Calculated properties

Within r²SCAN, Ga3AlPAs3 in R3m (at 4 GPa) (remark: without LO-TO splitting) is found to have an ω_max(Γ) of 405 cm⁻¹.
Within rVV10, Hf2 Te6 Ti1 in No. 164 (remark: without LO-TO splitting) is found to have an ω_max(Γ) of 233 cm⁻¹.
Al2 In2 N1 P3 in No. 25 (+1.5% uniaxial strain along [010]) was studied in HSE (remark: without LO-TO splitting), where its ω_max(Γ) equals 642 cm⁻¹.
Ag1 Ir1 Pt2 in No. 47 was studied in r²SCAN (remark: without LO-TO splitting), where its ω_max(Γ) equals 188 cm⁻¹.